Calculated properties

harmonic transition-state theory on rev-vdW-DF2 run on elementary step CH3OH* + iPr-amd* → CH3O* + HiPr-amd* over Co(0001), HiPr-amd: N,N'-diisopropylacetamidine, iPr-amd: N,N'-diisopropylacetamidinate (remark: this method missed its lab check on barriers) finished: log10 of the forward rate constant in s⁻¹ (200 °C, per site at unit coverages) = 9.0, log10 of the forward rate constant in s⁻¹ (300 °C, per site at unit coverages) = 9.5, log10 of the forward rate constant in s⁻¹ (400 °C, per site at unit coverages) = 9.8, log10 of the backward rate constant in s⁻¹ (300 °C, per site at unit coverages) = 7.6
harmonic transition-state theory on optB88-vdW//rev-vdW-DF2 run on the reaction ScCl3* → ScCl2* + Cl* on Al/Sc-terminated Al3Sc(111) precovered with 16.4 Al per nm², 1.16 nm² cell (remark: the same calculation in rev-vdW-DF2 missed its lab check on clean surfaces' barriers; the surface itself rearranges; the barrier may be too high, as the path starts above the reactants' lowest state; the layer rearranges into a lower form than its reference; may be too fast, as any rise to the separated fragments isn't counted) finished: log10 of the forward rate constant in s⁻¹ (200 °C) = 0.7, log10 of the forward rate constant in s⁻¹ (300 °C) = 2.9, log10 of the forward rate constant in s⁻¹ (400 °C) = 4.4
r2SCAN-D4//ωB97X-D3(BJ) run on gas-phase dissociation c-C4H7F → C4H6F (SMILES F[C]1CCC1) + H, parent molecule: fluorocyclobutane (remark: not checked against measurements) finished: bond dissociation energy at 0 K = 3.96 eV
PBE0-D3(BJ)//ωB97X-D3(BJ) run on gas-phase electron–ScCl3(OH2) collision process yielding the ScCl2(OH2)⁺ fragment ion, a neutral Cl atom and 2 free electrons (remark: not checked against measurements) finished: thermochemical threshold energy at 0 K = 11.43 eV
r2SCAN+rVV10 with spin–orbit coupling run on S_P in free-standing monolayer phosphorene (remark: such values missed their lab check) finished: transition level above valence band (+1/0) = 0.00 eV, transition level below conduction band (+1/0) = 1.03 eV, transition level relative to the vacuum level (+1/0) = -5.19 eV, transition level above valence band (0/-1) = 1.12 eV, transition level below conduction band (0/-1) = -0.09 eV, transition level relative to the vacuum level (0/-1) = -4.07 eV
B2GP-PLYP-D3(BJ)//ωB97X-D3(BJ) run on gas-phase dissociative ionization e⁻ + Al(tBu)Cl2 → Al(tBu)Cl + Cl⁺ + 2 e⁻ (remark: not checked against measurements) finished: thermochemical threshold energy at 0 K = 17.88 eV
ωB97X-D3(BJ) run on reactant complex of the gas-phase reaction MoCl5 + cyclo[NHSiH2NHSiH2] → Mo(cyclo[NSiH2NHSiH2])Cl4 + HCl, doublet; second reactant: a molecular model of a silazane ring of two Si; surface modeled: silicon nitride finished: H-Cl distance (bond that the reaction forms) = 2.52 Å, H-Cl Mayer bond order (bond that the reaction forms) = 0.00
RPBE//rev-vdW-DF2 run on splitting of chemisorbed SiBr2CH3 into adsorbed SiBrCH3 and a bromine adatom on Si-terminated Mo3Si(110) finished: activation barrier from the adsorbed reactant = 0.23 eV
r2SCAN with HSE06 band edges + a hydrogenic model with r2SCAN's band mass run on rutile SnO2 (space group #136), As_i (remark: a lower state may be missing; an unsure finite-size correction; the host's gap may be too narrow; the guest may have taken a host atom's site) finished: transition level above valence band (+3/+2) = 2.63 eV, transition level below conduction band (+3/+2) = 0.22 eV
DFT-r2SCAN run on fcc Al(111) substrate with a thin melt-and-quench Al2O3 coating, layer of 50 atoms per nm², mean of 2 samples, 111 Å² surface cell (remark: a learned potential made the layer) finished: mean Al-Al bond length between added atoms and the substrate = 2.67 Å, mean Al-O bond length between added atoms and the substrate = 1.84 Å
RPBE on rescaled rev-vdW-DF2 geometries run on substitutional Ga impurity at a lattice site 3.1 Å beneath the (100) surface of W (remark: the same calculation in rev-vdW-DF2 missed its lab check on pure metals) finished: substitution energy (Ga taken from gaseous GaH3 minus 3/2 H2, W returned to solid W) = -0.45 eV, segregation energy (from the like site 4.6 Å deep, negative if this site is favored) = -0.41 eV
ωB97M-V//r2SCAN+rVV10 run on AlMe3 adsorbed on Si0.5Ge0.5(100), with OH on each dimer's Si and H on its Ge, on alternate sides of the row, coverage 0.82 per nm², intact (remark: not checked against measurements; one random arrangement of the alloy; counts from the monomer, though the vapour can be largely dimers; at best metastable, as a reacted form is lower in r2SCAN+rVV10) finished: adsorption energy (negative if bound) = -1.44 eV
r2SCAN+rVV10//rev-vdW-DF2 run on Cp/HfN(100) (Hf/N-terminated), 1.54 nm² cell (remark: not checked against measurements) finished: mean formation energy per adsorbate (0.6 per nm², against CH4(g) and H2(g)) = 4.39 eV, mean formation energy per adsorbate (1.3 per nm², against CH4(g) and H2(g)) = 4.37 eV, mean formation energy per adsorbate (1.9 per nm², against CH4(g) and H2(g)) = 4.35 eV, mean formation energy per adsorbate (2.6 per nm², against CH4(g) and H2(g)) = 4.37 eV
r2SCAN+rVV10 run on a-SiO2 (4.1 Si-CH3/nm²), O atom (in O4Ru; bonded to Ru, and to Si of the surface) of reacted RuO4 (turned into CH3O4Ru (with CH3 from the slab, on Si)), coverage 0.69 per nm² (remark: one small patch, and a learned potential made the glass; other products may be lower) finished: bond length O-Ru = 1.91 Å, bond length O-Si (to the surface) = 1.62 Å, height above the adsorbate-free surface's top heavy atom = 0.2 Å
DFT-r2SCAN run on beta-Ga2O3 (space group C2/m), C on O's site next to Mg on Ga's site, in its lowest form at each charge (remark: the supercell may bias an open shell's anisotropy; not checked against measurements) finished: slope of the formation energy with tensile biaxial strain in the (001) plane (charge 0) = -60 meV/%, slope of the formation energy with tensile strain under uniaxial stress along [100] (charge 0) = 25 meV/%
RPBE//r2SCAN+rVV10 run on clean TiN (100) facet, reaction C4H12NSi* + H2 → C4H13NSi + H* at a full inhibitor layer of bis(dimethylamino)dimethylsilane (bound by SiMe2(NMe2)2 → SiC4H12N* + C2H6N*; 1.1 per nm²), 1.78 nm² cell (remark: r2SCAN+rVV10 missed its lab check on layers' densities and losses; its electronic state is in doubt; other bonds change too) finished: activation barrier (from the adsorbed state) = 1.66 eV, transition-state energy (relative to the separated reactants) = 2.00 eV, reaction energy (from the separated reactants to the adsorbed products) = 0.78 eV, desorption energy of the gaseous product = -0.86 eV
r2SCAN+rVV10//rev-vdW-DF2 run on AlH2(iPr-amd) adsorbed on Cu(111), iPr-amd: N,N'-diisopropylacetamidinate (remark: the same calculation in rev-vdW-DF2 missed its lab check; some starts fell apart, so it may be short-lived) finished: adsorption energy (negative if bound) = -2.28 eV, formation energy (against Al(s), CH4(g), NH3(g) and H2(g)) = 4.90 eV
DFT-HSE06 run on V_N near the SiO2/GaN(1-100) interface, 1.8 Å into the GaN from interface 2, at a site bonded to 4 Ga (remark: one site in one model; one charge is only metastable; not converged with the cell's size; this method missed its lab check) finished: transition level above valence band of GaN (-1/-2) = 4.80 eV, transition level below conduction band of GaN (-1/-2) = -1.59 eV, transition level above valence band of amorphous SiO2 (-1/-2) = 6.07 eV, transition level below conduction band of amorphous SiO2 (-1/-2) = 1.40 eV, transition level above valence band of GaN (-2/-3) = 4.50 eV, transition level below conduction band of GaN (-2/-3) = -1.29 eV
r2SCAN ΔSCF on r2SCAN+rVV10 geometries run on β-Si3N4 (0001) facet functionalized with NH2 at 6.0/nm² and NH at 6.0/nm², surface N atom (bonded to 2 H and Si, and to Zn of the adsorbate; donating an H bond to N; level with the adsorbate-free surface's top heavy atom) beside the adsorbed product of the step N-H* + ZnEt2 → N-ZnEt* + C2H6, coverage 0.67 per nm² (remark: its lab check passed, but had no case like this; the product may have lower forms) finished: core-level N 1s binding energy (from the vacuum level of the adsorbate-free surface, calibrated to one measured line) = 402.53 eV, core-level N 1s binding-energy shift (relative to the substrate's own line) = 2.11 eV, initial-state part of the N 1s shift (relative to the substrate's own line) = 1.36 eV, final-state (screening) part of the N 1s shift (relative to the substrate's own line) = 0.75 eV
harmonic transition-state theory on RPBE//rev-vdW-DF2 run on reaction Ru(C2H5)Cp(CO)2* → Ru(C2H5)(CO)2* + (Cp)* on Ru(0001) precovered with 7.5 H per nm², 1.59 nm² cell (remark: DFT didn't follow the whole path; may be too fast, as any rise to the separated fragments isn't counted) finished: log10 of the forward rate constant in s⁻¹ (200 °C) = 6.1, log10 of the forward rate constant in s⁻¹ (300 °C) = 7.3, log10 of the forward rate constant in s⁻¹ (400 °C) = 8.2, log10 of the reaction probability per collision from the gas (300 °C, if the layer doesn't block it) = -12.1
DD-RSH-CAM run on wurtzite GaN, Ca_Ga (remark: a lower state may be missing; this method missed its lab check on levels) finished: emission width at 300 K (electron capture at charge 0) = 0.51 eV
DFT-PBEsol run on Σ33 [1-10](225) symmetrical tilt grain boundary in face-centered cubic silver (remark: the same calculation in r2SCAN missed its lab check; a lower structure may exist; may depend on the cell's size) finished: grain boundary energy = 0.462 J/m²
LAK on r2SCAN geometries run on amorphous InGaZnO4 of low density (4.75 g/cm³), O atom (bonded to 1 Ga and 2 Zn at 1.82 to 1.96 Å), defect-free, quenched sample 5 (remark: such values missed their lab check; a learned potential made the glass) finished: quadrupole coupling C_Q of ¹⁷O = -4.69 MHz
DFT-PBEsol run on HfO2 (polar orthorhombic, Pca2_1) co-doped with Al on 12.5% and Ti on 6.25% of cation sites, with charge-compensating vacancies on 3.12% of the O sublattice, stress-free, one quasi-random Hf26Al4Ti2O62 cell, uniform polarization reversal through the tetragonal structure (remark: the same calculation in r2SCAN+rVV10 missed its lab check; the polar phase is strongly distorted; includes an atom's hop to another site; the tetragonal structure is distorted; real films switch at far lower fields) finished: intrinsic coercive field from the path's steepest slope (forward) = 20.8 MV/cm, intrinsic coercive field from the path's steepest slope (backward) = 12.7 MV/cm